## Sb₃TeSe₆ (P2₁/m, No. 11)
r2SCAN+rVV10 results
mean Bader basin volume V_Bader of Sb: 23.9 Å³
mean Bader basin volume V_Bader of Te: 28.4 Å³
mean Bader basin volume V_Bader of Se: 32.4 Å³